First-principles data

With HSE06 on r²SCAN geometries, we obtain for an O atom (bonded to 3 Ga; 2.73 Å from the defect) at interstitial H (charge +1; as a hydroxyl; nearest metals Ga at 2.4 Å, Ga at 2.4 Å, Ga at 2.5 Å, Ga at 2.5 Å and Ga at 2.6 Å) in non-crystalline Ga₂O₃ (remark: such values missed their lab check; a learned potential made the glass) a C_Q(¹⁷O) of 5.50 MHz.
With rev-vdW-DF2, we obtain for the band of the antisymmetric Hf-O stretch of O bonded to three Hf (mixed with the antisymmetric Hf-O stretch of O bonded to two Hf; skeletal bend at Hf bonded to seven O; one mode per cell) at the reacting site after the step O-H* + O-Hf(OH)3* → (O)2Hf(OH)2* + H2O (earlier: HfCl4 binds at O-H and loses Cl as HCl, then H2O replaces the grafted group's Cl with OH, releasing HCl (three times)) on hydroxylated monoclinic HfO2(-111), with 2.3 terminal OH and 2.3 bridging OH per nm² (1.3 nm² cell) (remark: not checked against measurements; the product may have lower forms) an absolute IR intensity A per cell (E-field perpendicular to the surface) of 160 km/mol.
With DFT-PBEsol, we obtain for interstitial O at the coincidence interface of C54 TiSi2(001) with bcc Ta(110) (one solute atom per 1.18 nm², matched at 6:15 surface cells, rotated by 10.7°, Ta strained by 1.6% and 0.2%, with a the shortest axis and c the longest) (remark: the same calculation in r2SCAN missed its lab check; an idealized interface, with no sites tried inside the Ta; the conductor would break within itself first) a Rice-Wang change in work of separation per solute atom, solute on the TiSi₂ fracture surface (negative if embrittling) of -0.45 eV.
With HSE06 on r²SCAN geometries, we obtain for an O atom (bonded to 4 In; 2.97 Å from the defect) at an O vacancy holding one H (charge +1; as H on metal; the missing O was bonded to 4 In; nearest metals In at 2.0 Å, In at 2.3 Å, In at 2.4 Å, In at 2.5 Å and In at 3.3 Å) in amorphous In-Ga-O with In:Ga = 2:1 (remark: such values missed their lab check; a learned potential made the glass; includes a lasting rearrangement of the glass) a C_Q(¹⁷O) of -3.57 MHz.
Calculations on single layer PbSnSe₂ of SnS type (upper: Sn and Se, lower: Pb and Se) (relaxed from a polar start) with DFT-PBEsol (remark: not checked against measurements) yield a VBM relative to the vacuum level above of -4.451 eV.
With HISS, we obtain for oxygen vacancy (V_O) close to the interface between amorphous La₂O₃ and amorphous SiO₂ (6.1 Å into the amorphous La2O3 from interface 1, at a site bonded to 4 La) (remark: one site in one model; includes a wider rearrangement of the stack; not converged with the cell's size; the same calculation in HSE06 missed its lab check) a U_eff (q = 0) of 0.04 eV.
With rev-vdW-DF2, we obtain for the band of the Si-O stretch of O bonded to Ru and Si (one mode per cell) at the reacting site after the step O-Ru(C5H5)* + H2O → O-Ru(OH)* + CpH (earlier: RuCp2 binds at O-H and loses Cp as CpH) on (101) surface of α-cristobalite SiO₂ with 4.9 Q³ silanols/nm² (1.6 nm² cell) (remark: the product may have lower forms) a mean length of the bonds involved in the stretch of 1.620 Å.
With RPBE, we obtain for a single Cl adatom on clean RuO₂(110) (remark: not checked against measurements; the slab's magnetism may be an artefact) an adsorption energy referenced to the isolated gas-phase atom (negative if bound) of -2.464 eV.
With HSE06 ΔSCF, we obtain for a Si atom (bonded to 1 F at 1.65 Å, 1 N at 1.76 Å and 2 Si at 2.35 to 2.42 Å; bonded to the added F; 1.1 Å into the Si from the interface) at an N vacancy with added 2 F (charge +1; 0.2 Å into the Si from the interface) in a stack of Si(001) with an overlayer of Si₃N₄ (remark: atoms' shifts narrowly missed their lab check; one small model of the interface; the frozen core made Si's shifts 12% too large in test molecules) a defect-induced shift in the Si 2p binding energy of the same atom of 0.67 eV.
With DFT (LDA), we obtain for α-PbO2-type TiO2 with 4 Sb for Ti and 1 Ti vacancy in 12 formula units (lowest arrangement found, stress-free) (remark: the same calculation in r2SCAN+rVV10 missed its lab check; the rutile cell can't hold a distortion that may lower it; these methods wrongly put other TiO2 phases below rutile; the α-PbO2-type cell's phonons weren't tested) a ΔE vs. rutile of -30.9 meV per formula unit.
With PBE0-D3(BJ)/SMD//B3LYP-D4, we obtain for the aqueous cleavage of the Ti-N bond of Ti(OOH)(OH)2-NHTi(OH)3 (a cluster model of titanium nitride in peroxide) by H2O2 (keeping its O-O bond) (3 further explicit waters, etchant at 1 mol/L, a path on which the metal first binds the new group) (remark: this method missed its lab check; includes the metal's uptake of water; the metal may hold too few waters; forms with a further bridge, which can be much lower, were left out) a ΔG of the product complex vs. separated reactants (25 °C) of -91.3 kJ mol⁻¹.
With DD-r²SCAN, we obtain for the Tc_Zr defect in monoclinic zirconia (net spin 2 μB at charge +1 and 3 μB at charge 0) (remark: the host also self-traps holes; such values missed their lab check) a vertical transition energy for radiative hole capture, initial charge state 0 of 0.82 eV and a vertical excitation energy from the VBM to the defect level, initial charge state +1 of 3.75 eV.